Computed values

formula & case & method & remark & result \\
\hline
substitutional tin (Sn_In) with additional hydrogen near the a-HfO$_2$/a-In$_3$GaZn$_2$O$_8$ heterointerface & 1.5 Å into the amorphous In3GaZn2O8 from interface 1 & HISS & one site in one model; a metastable level in HSE06; the same calculation in HSE06 missed its lab check & (+1/0) charge transition level above the VBM of amorphous In$_3$GaZn$_2$O$_8$ 2.78 eV \\
V_O with added S near the a-Al$_2$O$_3$/a-In$_3$GaZn$_2$O$_8$ interface & 0.4 Å into the amorphous In3GaZn2O8 from interface 1 & HISS & one site in one model; the glass itself may hold the carrier; includes a wider rearrangement of the stack; the same calculation in HSE06 missed its lab check & (+2/0) charge transition level above the VBM of amorphous In$_3$GaZn$_2$O$_8$ 2.56 eV \\